At the AFQMC level, KHBr2 [R-3m] shows a cohesive energy of 2.575 eV per atom.
According to AFQMC, MgC2 [P42/mnm] has a cohesive energy of 5.305 eV per atom.
According to AFQMC, Sr2InO3H [I4mm] has a cohesive energy of 4.418 eV per atom.
According to AFQMC, Li2TlAsO4 [I-42m] has a cohesive energy of 4.181 eV per atom.
At the AFQMC level, Ga2SSe2 [Cm] shows a cohesive energy of 3.573 eV per atom.
At the AFQMC level, CO2 [C2/c] shows a cohesive energy of 5.674 eV per atom.
According to AFQMC, CsRbLi2S2 [P4mm] has a cohesive energy of 3.225 eV per atom.
According to AFQMC, AlSiSe [R-3m] has a cohesive energy of 4.263 eV per atom.
According to AFQMC, SrAl2S4 [I422] has a cohesive energy of 4.706 eV per atom.
In the lab, BaTe (Fm-3m) shows a cohesive energy of 707 kJ/mol, or 3.66 eV per atom (heats of formation). At the AFQMC level, BaTe [Pm-3m] shows a cohesive energy of 4.066 eV per atom.
According to AFQMC, KH2N [Cm] has a cohesive energy of 2.994 eV per atom.
According to AFQMC, Na2Ca2AsP [P-4m2] has a cohesive energy of 3.007 eV per atom.
At the AFQMC level, SrCaNCl [R3m] shows a cohesive energy of 4.114 eV per atom.
At the AFQMC level, BaO2 [Immm] shows a cohesive energy of 4.466 eV per atom.
At the AFQMC level, BaPbS2 [Pm] shows a cohesive energy of 4.317 eV per atom.
As measured, MoS2 (P63/mmc) has a cohesive energy of 5.13 eV per atom (heats of formation). According to AFQMC, 3R-MoS2 has a cohesive energy of 5.292 eV per atom.
At the AFQMC level, BaCaB2O5 [C2] shows a cohesive energy of 6.260 eV per atom.
At the AFQMC level, NaO [C2/m] shows a cohesive energy of 3.144 eV per atom.
At the AFQMC level, Al3InSi2S2 [C2] shows a cohesive energy of 4.024 eV per atom.
Experiment gives SrO (Fm-3m) a cohesive energy of 1002 kJ/mol (atomization energy of the solid, per formula unit). According to AFQMC, zinc-blende SrO [F-43m] has a cohesive energy of 4.965 eV per atom.
At the AFQMC level, CaB2GeO6 [R-3] shows a cohesive energy of 6.090 eV per atom.
According to AFQMC, CuAlS2 [P3m1] has a cohesive energy of 4.218 eV per atom.
Measurements on CaO (Fm-3m) find a cohesive energy of 1062.1 kJ/mol (atomization enthalpy from thermochemical formation enthalpies). At the AFQMC level, B3 CaO shows a cohesive energy of 5.221 eV per atom.
According to AFQMC, CsRbH2 [R3m] has a cohesive energy of 1.796 eV per atom.
At the AFQMC level, MgSiO3 [Pm-3m] shows a cohesive energy of 5.577 eV per atom.
According to AFQMC, ordered SnS0.5Se0.5 [Pmn21] has a cohesive energy of 3.632 eV per atom.
At the AFQMC level, AgGaPH [P3m1] shows a cohesive energy of 2.821 eV per atom.
At the AFQMC level, H3OCl [R3m] shows a cohesive energy of 3.180 eV per atom.
According to AFQMC, Li2TlNO4 [I-42m] has a cohesive energy of 3.583 eV per atom.
At the AFQMC level, BaSbAsO6 [P312] shows a cohesive energy of 4.694 eV per atom.
According to AFQMC, BaBeSiO4 [Cm] has a cohesive energy of 6.258 eV per atom.
At the AFQMC level, GaSiCN [P3m1] shows a cohesive energy of 5.578 eV per atom.